First-principles data

Formula, Case, Functional, Remark, Result
reaction RuCp2* → Ru(Cp)* + (Cp)* on Ru(0001) precovered with 7.5 NH per nm², 1.59 nm² cell, harmonic transition-state theory on rev-vdW-DF2, "this method missed its lab check on clean surfaces' barriers; the barrier may be too high, as the path starts above the reactants' lowest state; DFT didn't follow the whole path; may be too fast, as any rise to the separated fragments isn't counted", "log10(kf/s⁻¹) at 200 °C -7.2; log10(kf/s⁻¹) at 300 °C -3.8; log10(kf/s⁻¹) at 400 °C -1.3; log10 of the reactive sticking coefficient at 300 °C, neglecting site blocking by the layer -13.7"
decomposition of surface-bound N2H4 to surface-bound NH2NH and H on Mo(110) with 10.7 coadsorbed O atoms per nm², 1.12 nm² cell, harmonic transition-state theory on r2SCAN+rVV10//rev-vdW-DF2, "the same calculation in rev-vdW-DF2 missed its lab check on clean surfaces' barriers; the layer has a lower arrangement that the search missed; the barrier may be too high, as the path starts above the reactants' lowest state", log10(kf/s⁻¹) at 200 °C 3.0; log10(kf/s⁻¹) at 300 °C 4.7; log10(kf/s⁻¹) at 400 °C 5.9